Ge(100)-(2×1), with one H on each dimer atom, etch step (*Ge)2(*GeH)GeF + F(g) → (*Ge)2GeF2 + *GeH• (F• breaking the Ge-Ge dimer bond), 1.28 nm² cell
functional: r2SCAN+rVV10
new Ge–F bond length in the product: 1.75 Å